First-principles data

crystal; method; remark; result
gas-phase protolysis RuCp2 + CH3SH → Ru(CH3S)Cp + CpH; ωB97M-V//ωB97X-D3(BJ); this method missed its lab check on transition metals' reaction enthalpies; "enthalpy change from reactants to products at 298 K 214.7 kJ mol⁻¹; Gibbs free energy change for the reaction at 100 °C and 1 bar 201.3 kJ mol⁻¹; Gibbs free energy change for the reaction at 200 °C and 1 bar 198.0 kJ mol⁻¹; Gibbs free energy change for the reaction at 300 °C and 1 bar 194.9 kJ mol⁻¹; Gibbs free energy change for the reaction at 400 °C and 1 bar 191.9 kJ mol⁻¹"
ligand redistribution RuHCl(CO)3(g) + SiH4(g) → RuH2(CO)3(g) + SiH3Cl(g); PW6B95-D3(BJ)//ωB97X-D3(BJ); not checked against measurements; enthalpy change from reactants to products at 298 K 8.1 kJ mol⁻¹
the gas-phase silylation Hf(N(CH3)2)3Cp + SiH4 → Hf(N(CH3)2)3(SiH3) + CpH; ωB97M-V//ωB97X-D3(BJ); not checked against measurements; "enthalpy change from reactants to products at 298 K 169.6 kJ mol⁻¹; Gibbs free energy change for the reaction at 100 °C and 1 bar 153.3 kJ mol⁻¹; Gibbs free energy change for the reaction at 200 °C and 1 bar 149.3 kJ mol⁻¹; Gibbs free energy change for the reaction at 300 °C and 1 bar 145.2 kJ mol⁻¹; Gibbs free energy change for the reaction at 400 °C and 1 bar 141.3 kJ mol⁻¹"
gas-phase ligand exchange Sn(CH3)4 + Si(CH3)3(N(CH3)2) → Sn(N(CH3)2)(CH3)3 + Si(CH3)4; PW6B95-D3(BJ)//ωB97X-D3(BJ); not checked against measurements; enthalpy change from reactants to products at 298 K 37.6 kJ mol⁻¹